DFT results

At the r²SCAN level, the (010) surface plane of MgHf5N6 (space group C2/m) (4.7 Å thick film) shows a density of states within about 0.2 eV of the Fermi level of 0.681 states/eV per atom. According to HSEsol, the (100) surface plane of Cs2TeCl4Br2 (space group I4/mmm) (11.3 Å thick film) (remark: doubtful: it includes the strain energy of another functional's geometry) has a surface energy of 0.08 J/m2. According to PET-MAD-S 1.6 (machine-learned potential), a bismuth-for-tin substitution (BiSn) in SrMgAlSn2 (space group I-4m2) (site fraction 1/10) has a substitution energy of -0.11 eV. At the HSE level, ordered ZnGeSb0.5As1.5 (space group C2) shows a formation energy of -0.19 eV/atom. At the r²SCAN+D3(BJ) level, Sr substituting for K in KLa2TaO6 (space group R3) (1 in 4) (remark: doubtful: the cells may differ in a second way, such as a distortion that only some of them made, so their differences needn't come from the stated change) shows a substitution energy of -1.31 eV. According to WC, In2AlSb3 (space group Pmmn) has a density of states within about 0.4 eV of the Fermi level of 0.342 states/eV per atom. At the HSE level, a neutral Al vacancy (site 2 of 2) in LaFeAl2O6 (space group R3) (40-atom cell, from the pure elements) (remark: not the ground state; doubtful: it includes the strain energy of another functional's geometry) shows a formation energy of 11.87 eV. According to HSE, the (110) surface plane of CsYHgSe3 (space group Cmcm) (4.1 Å thick film) has a surface energy of 0.40 J/m2. At the MS-B86bl level, a neutral Ru interstitial in La9Ru4In5 (space group I4/mmm) (36-atom cell, from the pure elements) (remark: doubtful: it includes the strain energy of another functional's geometry) shows a formation energy of 0.91 eV. According to GGA-PBEsol, Cd substituting for Zn in LaZnIn (space group P63mc) (1 in 8) has a substitution energy of -0.03 eV. According to LDA, a neutral titanium-on-molybdenum antisite (TiMo) (site 2 of 2) in TiMo2NbSe8 (space group Pmm2) (relative to the pure elements, supercell of 24 atoms) (remark: doubtful: it includes the strain energy of another functional's geometry) has a formation energy of -0.67 eV. According to r²SCAN, the (10-11) surface of Li2CeN2 (space group P-3m1) (5.4 Å film) has an ionization potential of 3.37 eV. At the GGA-PBEsol level, the (001) surface plane of K2TlVSe4 (space group I-42m) (7.6 Å thick film) shows a calculated smallest direct gap of 1.428 eV. According to HSE, the (100) surface plane of Ag2Cu3 (space group P4/mmm) (6.9 Å thick film) has a density of states within about 0.2 eV of the Fermi level of 0.215 states/eV per atom. At the r²SCAN+SOC level, a neutral Pd-on-Bi antisite in TaPd6Bi (space group P4/mmm) (32-atom cell, from the pure elements) (remark: doubtful: it includes the strain energy of another functional's geometry) shows a formation energy of -0.44 eV. According to HSE, a germanium-for-gallium substitution (GeGa) (4-fold site) in CaCoGa4 (space group Cmcm) (3.12% Ge doping) has a density of states within about 0.4 eV of the Fermi level of 0.368 states/eV per atom. According to r²SCAN+SOC, a neutral copper monovacancy (VCu) (site 1 of 3) in La4Cu3Bi8 (space group P-4m2) (relative to the pure elements, supercell of 30 atoms) (remark: doubtful: it includes the strain energy of another functional's geometry) has a formation energy of -0.33 eV. According to GFN1-xTB (tight binding), GeSi13 (space group Cm) has a bulk modulus of 83 GPa. According to GGA-PBEsol, a neutral aluminum-on-yttrium antisite (AlY) in YAlN2 (space group P-4m2) (relative to the pure elements, supercell of 32 atoms) has a formation energy of 0.03 eV. At the r²SCAN level, Hf3ZrTa2W2Si4 (space group Pm) shows a calculated band gap of 0.00 eV. According to GGA-PBEsol, Ca3Ta3WN7Cl (space group Cm) (dopant pair: middle) (remark: doubtful: the cells may differ in a second way, such as a distortion that only some of them made, so their differences needn't come from the stated change) has an interaction energy of the pair (negative for attraction) of -2.958 eV. At the LDA level, TiNb4 (space group C2/m) shows a density of states within about 0.2 eV of the Fermi level of 1.517 states/eV per atom. According to GGA-PBEsol, a tin-for-indium substitution (SnIn) (site 3 of 3) in Ca2In8Ga (space group Cmmm) (site fraction 1/24) has a density of states within about 0.4 eV of the Fermi level of 0.446 states/eV per atom. At the HSE level, the (100) surface plane of Zn7Al (space group I4/mmm) (9.7 Å thick film) shows a calculated band gap of 0.00 eV. According to HISS, Hf7ZrC3N5 (space group P3m1) has a density of states within about 0.4 eV of the Fermi level of 0.201 states/eV per atom. At the r²SCAN level, BeZnS2 (space group Pmn21) (remark: doubtful) shows a hole mass (harmonic mean over directions) of 0.733 m_e. According to SCAN0, a scandium-for-titanium substitution (ScTi) in TiGaF5 (space group C2/c) (site fraction 1/4) (remark: doubtful) has a calculated widest gap near the Fermi level of 3.027 eV. At the HSE level, a neutral nitrogen monovacancy (VN) in Mn2AuN (space group R-3m) (relative to the pure elements, supercell of 28 atoms) (remark: doubtful: it includes the strain energy of another functional's geometry) shows a formation energy of 0.26 eV. According to HSE, an arsenic-for-germanium substitution (AsGe) (next to 3 In) in Ba3In2Ge4 (space group C2/m) (site fraction 1/12) has a substitution energy of -0.69 eV. According to LDA, a scandium-for-iridium substitution (ScIr) in Ba2IrO4 (space group I4/mmm) (site fraction 1/5) (remark: doubtful: it includes the strain energy of another functional's geometry) has a substitution energy of -8.50 eV. At the mTASK level, BeCdSe2 (space group Pmn21) (remark: doubtful) shows a hole mass (harmonic mean over directions) of 0.751 m_e. At the r²SCAN+SOC level, HfTiVTa2C5 (space group Pm) shows a calculated band gap of 0.00 eV.